First-principles data

formula & space group & theory & result \\
\hline
ordered Hg₀.₅Cd₀.₅As₀.₅P₁.₅ & C2 & r2SCAN+rVV10 & calculated density 5.88 g cm⁻³; decomposition energy (negative if stable) 41 meV atom⁻¹; cohesive energy 2.69 eV/atom \\
YSi₃O & P3̄m1 & r2SCAN+rVV10 & calculated density 3.45 g cm⁻³; cohesive energy 5.73 eV/atom \\
TiTa2Nb2N6 & C2/m & DFT-PBEsol & calculated density 9.56 g cm⁻³; density of states at the Fermi level 0.20 per eV per atom \\
Sc6Ir2O & P21/c & DFT-r2SCAN & calculated density 6.65 g cm⁻³; decomposition energy (negative if stable) 35 meV atom⁻¹; cohesive energy 5.88 eV/atom; density of states at the Fermi level 0.72 per eV per atom \\